Calculated properties

compound & space group & system & method & remark & result \\
\hline
Mo$_2$C & Pbcn & $\mathrm{Li_{Mo}}$ & PBEsol on r2SCAN geometries & not checked against measurements & dissolution energy of Li with elemental bulk Li and Mo as reference states 0.91 eV \\
bare Mo(110) & - & band of the antisymmetric deformation of CH3 bonded to Mo and Si (the higher in wavenumber of 2 such; 2 modes per cell) at the reacting site before the step F* + SiMe3* → SiMe3F (earlier: SiMe3F dissociates at its bond to F), 1.1 nm² cell & r2SCAN+rVV10 & such values missed their lab check in r2SCAN+rVV10 & min. harmonic freq. in the band 1450 cm⁻¹; max. harmonic freq. in the band 1458 cm⁻¹ \\
amorphous Ga-Zn oxide (Ga:Zn = 5:1) & - & Ga atom (neighbours O at 1.78, 1.83, 1.87 and 1.91 Å; nearest metal Ga at 3.12 Å; 2.39 Å from the defect) at interstitial H (charge +1; as a hydroxyl; nearest metals Ga at 2.4 Å, Ga at 2.5 Å, Ga at 2.5 Å, Zn at 3.0 Å and Ga at 3.1 Å) & HSE06 ΔSCF on r2SCAN geometries & not checked against measurements; a learned potential made the glass; without the cell's charged background, about 0.2 eV higher per unit of positive charge & core-electron binding energy shift ΔCEBE of Ga 2p from the Ga mean in the defect-free film 0.36 eV \\
m-ZrO$_2$ & - & $\mathrm{Ge_{Zr}}$–$\mathrm{Cl_{O}}$ center, charge 0, spin 1/2, on the O site with 3 Zr at a mean 2.09 Å, about C1 symmetry, nucleus: Ge with 4 O at 1.82 to 2.16 Å and 1 Cl at 2.43 Å, part of the defect and with the most spin & hybrid DFT (HSE06) & this charge is never the stable one & spin density integrated over the atom's Voronoi cell 0.442 electrons; PAW-sphere s spin population of the atom 0.309 electrons; l = 1 component of the spin population in the atom's PAW sphere 0.104 electrons \\
Si$_{30}$C$_{10}$O$_{55}$H$_{30}$ supercell representing OSG (SiCOH) with 1 terminal methyl per 3 Si & - & reaction Si-O + H2S → Si-SH + H-O of one molecule with one Si-O bond, single site chosen for low product energy, bond length: 1.63 Å, attacked Si coordination: 3 O + 1 C, leaving O coordination: 2 Si, bond angle at that O: 151° & rev-vdW-DF2 on r2SCAN+rVV10 geometries & not checked against measurements; the glass is a bond-switching model & E(pre-reaction complex) − E(empty glass) − E(free molecule) 0.09 eV \\
gas-phase ion-pair formation e⁻ + AsMe2(NEtMe) → AsMe(NEtMe)⁺ + CH3⁻ + e⁻ & - & - & B2GP-PLYP-D3(BJ)//ωB97X-D3(BJ) & not checked against measurements & minimum energy thermochemically required for the reaction at 0 K 8.76 eV \\
clean (111) surface of iridium & - & C atom (bonded to 3 H and N; one of 6 alike) of intact adsorbed HfCp(NMe2)3, adsorbate coverage of 0.98 per nm² & r2SCAN on r2SCAN+rVV10 geometries & partly dissociated, with a bond stretched by over 18% & ground-state Bader charge of C 0.33 e; range (max − min) of C 1s shifts over like atoms in the initial-state approximation 0.34 eV \\
H$_2$PO$_4$⁻-induced splitting of Si(CH$_3$)(OH)$_2$-NHSiH$_3$ (SiCN model cluster) at its Si–N bond under aqueous conditions & - & 1 M etchant, 3 more waters treated explicitly, associative channel & ωB97M-V/SMD//B3LYP-D4 & this method missed its lab check; ωB97M-V's Si-N barriers are far below those from measured etch rates & maximum Gibbs energy rise from the reactants or any minimum to a later transition state at 25 °C 64.3 kJ mol⁻¹; log10 of the reaction rate per bond in 1/s from the Eyring equation at 25 °C with 1 M etchant 1.5; log k$_2$ (Eyring, per bond, k$_2$ in M⁻¹ s⁻¹, 25 °C, infinite dilution) 1.5 \\
the second intermediate in the aqueous cleavage of the Si-O bond of Si(NH2)(OH)2-OSiH3 (a cluster model of silicon oxynitride) by OH⁻ with N(CH3)4⁺ & - & 3 further explicit waters, etchant at 1 mol/L, its parts already together, associative path; at this point: adduct & ωB97M-V/SMD//B3LYP-D4 & - & Wiberg bond index of the Si–O bond to the leaving group 0.57; IAO charge on the central Si atom 1.84 e; q$_{IAO}$(leaving O) -1.04 e \\
Mn substitution for Ti at the (131) TB of C54 TiSi$_2$ & - & one solute per 0.73 nm² of boundary, lattice parameters ordered a < b < c & DFT (r2SCAN) & not checked against measurements & change in ideal work of separation per segregant atom, Rice-Wang thermodynamic model, segregant remaining at its as-fractured site (negative if embrittling) -0.36 eV; change in work of separation per unit area (solute left in its as-cleaved position) -0.08 J/m^2; ΔE$_{seg}$,surf vs substitutional site in bulk TiSi$_2$, as-cleaved solute position, negative if bound -0.66 eV \\
2H-stacked WSe$_2$ (P63/mmc) in which osmium substitutes for 4.17% of the tungsten atoms (impurity density 6.7×10²⁰ cm⁻³) & - & bulk layered crystal, periodic neutral dopants, undoped r2SCAN+rVV10 lattice, site symmetry mm2, no SOC & r2SCAN on r2SCAN+rVV10 geometries & not checked against measurements & host-core-aligned shift of the valence band maximum (VBM) with doping -0.087 eV; band-unfolding weight of the VBM state 86 %; percentage contribution of osmium to the valence band maximum (VBM) 4.9 %; energy shift of the bottom of the conduction band on doping, with the cores of the host atoms lined up -0.061 eV; Bloch spectral weight of the CB edge 83 %; osmium character of the conduction band edge 7.7 % \\
amorphous gallium-zinc oxide (2:1 Ga:Zn) & - & O atom (bonded to 1 Ga and 2 Zn at 1.86 to 2.00 Å), defect-free, melt-quenched sample 7 & r2SCAN with semicore states & such values missed their lab check; a learned potential made the glass & NQCC C_Q for ¹⁷O -3.41 MHz \\
gaseous MoO2Cl2(NMe3) & - & name: dichlorodioxo(trimethylamine)molybdenum & binary-encounter-Bethe (BEB) theory on G0W0 levels//ωB97X-D3(BJ) & not checked against measurements & Maxwellian electron-impact ionization rate coefficient at T$_e$ = 2 eV 4e-16 m³/s; Maxwellian electron-impact ionization rate coefficient at T$_e$ = 3 eV 3.9e-15 m³/s; Maxwellian electron-impact ionization rate coefficient at T$_e$ = 5 eV 2.9e-14 m³/s; Maxwellian electron-impact ionization rate coefficient at T$_e$ = 10 eV 1.6e-13 m³/s \\
capacitor at V = 0 (film: wurtzite ZnO (0001), both electrodes: TaC (111) with C termination) & - & thickness 8 cation planes, B1-TaC strained in plane to the ferroelectric, atomically sharp interfaces, monodomain & LDA on r2SCAN+rVV10 geometries & the same calculation in r2SCAN+rVV10 missed its lab check; carriers spilled into the film in r2SCAN+rVV10, so barriers and fields reflect a pinned band edge, not the interface; includes any change in the interface's bonding & change in electron Schottky barrier height on polarization reversal (P away from minus toward the electrode) -1.45 eV \\
Nb(CH$_3$)$_3$Cl$_2$* dissociation into Nb(CH$_3$)$_3$Cl* and Cl* on Si-terminated NbSi$_2$(10$\bar{1}$2) with 5.2 preadsorbed I atoms per nm² & - & in-plane cell area 1.53 nm² & harmonic transition-state theory on RPBE//rev-vdW-DF2 & the surface itself rearranges; the layer rearranges into a higher form than its reference, and a lower one may exist; may be too fast, as any rise to the separated fragments isn't counted & log10 of the reactive sticking probability at 300 °C, assuming no blocking by the layer -44.6 \\
fragmentation of surface-bound Al(CH$_3$)$_3$ into Al(CH$_3$)$_2$ and CH$_3$ adsorbates on Al-terminated Al$_3$Ta(110) after preadsorption of 7.2 × 10¹⁴ Br atoms/cm² & - & in-plane cell area 1.4 nm² & harmonic transition-state theory on RPBE//rev-vdW-DF2 & the surface itself rearranges; the layer rearranges into a lower form than its reference; the layer has a lower arrangement that the search missed; counts from the reactant's rearranged layer; may include a further rebuilding of the surface; the reactant is unbound in this method, so this means little & log10(k$_f$/s⁻¹) at 200 °C 6.2; log10(k$_f$/s⁻¹) at 300 °C 7.1; log10(k$_f$/s⁻¹) at 400 °C 7.7 \\